Computed values

compound & space group & theory & total magnetic moment per atom [μB per atom] \\
\hline
Ca2MoO4 & No. 61 & r2SCAN+U & 0.00 \\